Calculated properties

According to HSE06, Cd3Zn3Hg6Se4Te8 in No. 5 (remark: doubtful: it includes the strain energy of another functional's geometry) has a mixing energy relative to Hg3Zn3Se2Te4 and Hg3Cd3Se2Te4 in the Pmm2 structure of -1.169 meV per atom.